Simulation summary

| Compound | Case | Theory | Remark | Core-level C 1s binding-energy shift (relative to C bonded to 3 H and C in gaseous Ru(EtCp)(dmpd), 1.52 Å from its heavy neighbour) [eV] |
|---|---|---|---|---|
| α-cristobalite SiO2(101) with 4.9 single silanols per nm² | C atom (in C7H9Ru; bonded to 3 H and C) of the adsorbed product of the step O-H* + Ru(EtCp)(dmpd) → O-Ru(EtCp)* + Hdmpd (dmpd = 2,4-dimethylpentadienyl), coverage 0.61 per nm² | HSE06 ΔSCF on r2SCAN+rVV10 geometries | not checked against measurements; the product may have lower forms | -0.05 |